a mean-field microkinetic model on RPBE//rev-vdW-DF2 (worse than guessing on published processes) predicts that the (EtCp)Rh(CO)2/purge/H₂O₂/purge sequence for thermal ALD of Rh on Rh(111) (doses: 10 Pa for 2 s then 100 Pa for 10 s, with 5 s purges) (remark: this model missed its lab check; the model has no sink for the precursor's carbon, so any that stays limits growth; unlimited, CVD-like growth from an endless supply of gas, with solid C favoured) has a net Rh atom uptake per ALD cycle at 200 °C of 230 atoms/nm², a net Rh atom uptake per ALD cycle at 300 °C of 1500 atoms/nm² and a net Rh atom uptake per ALD cycle at 400 °C of 910 atoms/nm².